DFT results

When Al2CoTi [P4/mmm, #123] is calculated with r2SCAN, the field gradient Vzz (Ti) is 2.00 ×10²¹ V/m², the field gradient's asymmetry (Ti) is 0.52, the quadrupole coupling size (Ti) is 11.9 MHz, the highest NQR line (Ti) is 2.48 MHz, the field gradient Vzz (Co) is 1.96 ×10²¹ V/m² and the field gradient's asymmetry (Co) is 0.23.
When LaCoAl4 [Pmma] is calculated with r2SCAN, the field gradient Vzz (La) is 6.80 ×10²¹ V/m², the field gradient's asymmetry (La) is 0.59, the quadrupole coupling size (La) is 33.9 MHz, the highest NQR line (La) is 6.99 MHz, the field gradient Vzz (Co) is -1.69 ×10²¹ V/m² and the field gradient's asymmetry (Co) is 0.21.
We ran r2SCAN on Mg3CrH7 [Cmcm] and found that its field gradient Vzz (Cr) is 3.71 ×10²¹ V/m², its field gradient's asymmetry (Cr) is 0.33, its quadrupole coupling size (Cr) is 13.4 MHz and its highest NQR line (Cr) is 6.85 MHz.
When BiTaW2O10 [Amm2] is calculated with r2SCAN, the field gradient Vzz (Bi) is -68.8 ×10²¹ V/m², the field gradient's asymmetry (Bi) is 0.91, the quadrupole coupling size (Bi) is 702 MHz, the highest NQR line (Bi) is 109 MHz, the field gradient Vzz (Ta) is -29.5 ×10²¹ V/m² and the field gradient's asymmetry (Ta) is 0.58.
We ran r2SCAN on GaCoGe2 [Cmcm, #63] and found that its field gradient Vzz (Co) is 0.90 ×10²¹ V/m², its field gradient's asymmetry (Co) is 0.72, its quadrupole coupling size (Co) is 9.14 MHz, its highest NQR line (Co) is 1.85 MHz, its field gradient Vzz (Ga) is 11.8 ×10²¹ V/m² and its field gradient's asymmetry (Ga) is 0.74.
We ran r²SCAN+rVV10 on CaAl2Si2-type BaCd2As2 [P-3m1] and found that its field gradient Vzz (As) is -2.06 ×10²¹ V/m², its field gradient's asymmetry (As) is 0.00, its quadrupole coupling size (As) is 15.5 MHz and its highest NQR line (As) is 7.73 MHz.
When Ag2EuSrS2F2 [P4mm, #99] is calculated with r2SCAN, the field gradient Vzz (Ag) is -1.54 ×10²¹ V/m², the field gradient's asymmetry (Ag) is 0.39, the field gradient Vzz (Sr) is 1.96 ×10²¹ V/m², the field gradient's asymmetry (Sr) is 0.00, the quadrupole coupling size (Sr) is 14.5 MHz and the highest NQR line (Sr) is 2.41 MHz.
When Bi2GdO4I [P4/mmm, #123] is calculated with r2SCAN, the field gradient Vzz (Gd) is -4.99 ×10²¹ V/m², the field gradient's asymmetry (Gd) is 0.00, the quadrupole coupling size (Gd) is 153 MHz, the highest NQR line (Gd) is 76.7 MHz, the field gradient Vzz (Bi) is -19.3 ×10²¹ V/m² and the field gradient's asymmetry (Bi) is 0.00.
When Rh2MgP [Cmcm, #63] is calculated with r2SCAN, the field gradient Vzz (P) is -3.78 ×10²¹ V/m² and the field gradient's asymmetry (P) is 0.72.
When Pa2ZnAcN5 [I4/mcm, #140] is calculated with r2SCAN, the field gradient Vzz (Zn) is -5.03 ×10²¹ V/m², the field gradient's asymmetry (Zn) is 0.00, the quadrupole coupling size (Zn) is 14.9 MHz, the highest NQR line (Zn) is 4.46 MHz, the field gradient Vzz (Ac) is -15.5 ×10²¹ V/m² and the field gradient's asymmetry (Ac) is 0.00.
We ran r2SCAN on In2HfMg [P4/mmm, #123] and found that its field gradient Vzz (Mg) is 1.55 ×10²¹ V/m², its field gradient's asymmetry (Mg) is 0.00, its quadrupole coupling size (Mg) is 7.44 MHz, its highest NQR line (Mg) is 2.23 MHz, its field gradient Vzz (In) is 13.4 ×10²¹ V/m² and its field gradient's asymmetry (In) is 0.76.
We ran r2SCAN on V2Cr2GaSe8 [Imm2, #44] and found that its field gradient Vzz (Ga) is 0.26 ×10²¹ V/m², its field gradient's asymmetry (Ga) is 0.23, its quadrupole coupling size (Ga) is 1.08 MHz, its highest NQR line (Ga) is 0.544 MHz, its field gradient Vzz (Cr) is 1.20 ×10²¹ V/m² and its field gradient's asymmetry (Cr) is 0.46.
We ran r2SCAN on TaNbO4 [C2/m] and found that its field gradient Vzz (Ta) is -22.1 ×10²¹ V/m², its field gradient's asymmetry (Ta) is 0.31, its quadrupole coupling size (Ta) is 1694 MHz, its highest NQR line (Ta) is 359 MHz, its field gradient Vzz (Nb) is -8.75 ×10²¹ V/m² and its field gradient's asymmetry (Nb) is 0.82.
We ran r2SCAN on Cu5Si (pentacopper silicide) [Cmmm, #65] and found that its field gradient Vzz (Si) is -0.25 ×10²¹ V/m² and its field gradient's asymmetry (Si) is 0.44.
When CuFeSb2 [P-3m1, #164] is calculated with r2SCAN, the field gradient Vzz (Fe) is -3.24 ×10²¹ V/m², the field gradient's asymmetry (Fe) is 0.48, the field gradient Vzz (Cu) is -3.27 ×10²¹ V/m², the field gradient's asymmetry (Cu) is 0.23, the quadrupole coupling size (Cu) is 17.4 MHz and the highest NQR line (Cu) is 8.77 MHz.
When Au2CaP4 [Fddd, #70] is calculated with r2SCAN, the field gradient Vzz (Ca) is -2.00 ×10²¹ V/m², the field gradient's asymmetry (Ca) is 0.34, the quadrupole coupling size (Ca) is 1.97 MHz, the highest NQR line (Ca) is 0.418 MHz, the field gradient Vzz (P) is -8.15 ×10²¹ V/m² and the field gradient's asymmetry (P) is 0.69.
When PtRhSbO6 [P-31c] is calculated with r2SCAN, the field gradient Vzz (O) is -16.2 ×10²¹ V/m², the field gradient's asymmetry (O) is 0.25, the quadrupole coupling size (O) is 10.0 MHz and the highest NQR line (O) is 2.96 MHz.
We ran r2SCAN on Ba2SiO4 (barium orthosilicate) [Pnma, #62] and found that its field gradient Vzz (Si) is -1.05 ×10²¹ V/m² and its field gradient's asymmetry (Si) is 0.84.
When Sn2Ni2NbMg [R3m, #160] is calculated with r2SCAN, the field gradient Vzz (Mg) is 0.17 ×10²¹ V/m², the field gradient's asymmetry (Mg) is 0.00, the quadrupole coupling size (Mg) is 0.832 MHz, the highest NQR line (Mg) is 0.250 MHz, the field gradient Vzz (Nb) is -2.47 ×10²¹ V/m² and the field gradient's asymmetry (Nb) is 0.00.
We ran r2SCAN on Ba(ClO4)2 (barium perchlorate) [Fddd, #70] and found that its field gradient Vzz (Ba) is -1.73 ×10²¹ V/m², its field gradient's asymmetry (Ba) is 0.07, its quadrupole coupling size (Ba) is 9.89 MHz, its highest NQR line (Ba) is 4.95 MHz, its field gradient Vzz (Cl) is -1.15 ×10²¹ V/m² and its field gradient's asymmetry (Cl) is 0.35.
When ZrMg3 [Pm-3m, #221] is calculated with r2SCAN, the field gradient Vzz (Mg) is 1.21 ×10²¹ V/m², the field gradient's asymmetry (Mg) is 0.00, the quadrupole coupling size (Mg) is 5.82 MHz, the highest NQR line (Mg) is 1.75 MHz and the field gradient Vzz (Zr) is 0.00 ×10²¹ V/m².
When GaInPdSr [R3m, #160] is calculated with r2SCAN, the field gradient Vzz (Ga) is 10.7 ×10²¹ V/m², the field gradient's asymmetry (Ga) is 0.00, the quadrupole coupling size (Ga) is 44.4 MHz and the highest NQR line (Ga) is 22.2 MHz.
We ran r2SCAN on Ga2NiSm [Cmmm, #65] and found that its field gradient Vzz (Ni) is -2.37 ×10²¹ V/m², its field gradient's asymmetry (Ni) is 0.07, its quadrupole coupling size (Ni) is 9.30 MHz and its highest NQR line (Ni) is 4.66 MHz.
When Al2Ga5 [C2/c, #15] is calculated with r2SCAN, the field gradient Vzz (Al) is -1.42 ×10²¹ V/m², the field gradient's asymmetry (Al) is 0.42, the quadrupole coupling size (Al) is 5.05 MHz and the highest NQR line (Al) is 1.47 MHz.